Calculated properties

Q: What does r2SCAN+rVV10//rev-vdW-DF2 give for the ring-opening step cyclo[C(CHC)CCHCHCCH(O)]* -> CCHCHCC(CHC)CHO* on the Ru(10-15) surface (remark: not checked against measurements)?
A: The reaction energy (each species adsorbed separately) is -0.66 eV.

Q: What does r2SCAN+rVV10 give for the reaction O-H* + Ru(EtCp)2 → O-Ru(EtCp)* + EtCpH (Ru(EtCp)2 = bis(ethylcyclopentadienyl)ruthenium) at a full inhibitor layer of acetic acid (bound by AcOH + OH* → C2H3O2* + H2O; 6.7 per nm²), less one molecule per cell, on a-HfO2 with a surface OH coverage of 6.7 per nm² (in-plane cell area 1.19 nm²) (remark: not checked against measurements; a surface atom is drawn up, over an unknown barrier; one patch of a glass that a learned potential made; other bonds change too)?
A: The reaction energy (from the separated reactants to the adsorbed products) is 1.28 eV and the reaction energy (from the separated reactants to the separated products) is 2.48 eV.

Task: estimate the rev-vdW-DF2 result for the surface reaction CH3CH2C(O)CHCHCCHCH(ads) + O(ads) → CH3CH2C(O)CCHCCHCH(ads) + OH(ads) on Mo(110) (remark: not checked against measurements).
Answer: reaction energy (each species adsorbed separately) 0.62 eV

Task: estimate the r2SCAN+rVV10//rev-vdW-DF2 result for conversion of the ring species cyclo[CH2CH2CH2CH2CH2CH2]* to cyclo[CH2CH2CH2CH2CH2CH]* with release of H* onto Rh(111) (remark: not checked against measurements; the slab's lower magnetic state isn't used).
Answer: reaction energy (each species adsorbed separately) -0.07 eV